First-principles data

Crystal, Symmetry, System, Method, Remark, Specific surface energy [J m⁻²]
MnFe2Ni3, C2/m, "(100) surface, 14.9 Å film", r²SCAN, -, 2.27
orthorhombic Ta3Al (001), Cmcm, 9.3 Å thick film, r²SCAN+SOC, -, 2.46
tetragonal Pt3Ag2 (110), I4/mmm, 5.9 Å thick film, r²SCAN+D3(BJ)+SOC, doubtful: it includes the strain energy of another functional's geometry, 2.09
monoclinic SrTa2O6 (010), C2/m, 7.7 Å thick film, r²SCAN, -, 0.97
orthorhombic SrHN (010), Cmcm, 12.6 Å thick film, HSE, -, 0.58
monoclinic ordered In0.5Ga0.25Al0.25Te (100), C2, 10.5 Å thick film, PET-OMat-S (machine-learned potential), "doubtful: the cells may differ in a second way, such as a distortion that only some of them made, so their differences needn't come from the stated change", 0.24
tetragonal Cs2CdGeTe4 (100), I-42m, 9.0 Å thick film, HISS+SOC, doubtful: it includes the strain energy of another functional's geometry, 0.16
orthorhombic Nb2CuSi2 (100), Immm, 7.3 Å thick film, GGA-PBEsol, -, 2.61
trigonal HfV3In2C2 (11-20), P3m1, 6.1 Å thick film, HSE, doubtful: it includes the strain energy of another functional's geometry, 2.11
tetragonal Pd7InSb2 (100), I4/mmm, 6.0 Å thick film, optB88-vdW, doubtful: it includes the strain energy of another functional's geometry, 1.20
PtTe, P63/mmc, "(10-10) surface, 11.0 Å film", GGA-PBEsol, -, 0.51
Co5GeSi4, P4/m, "(110) surface, 13.6 Å film", r²SCAN+rVV10, -, 1.22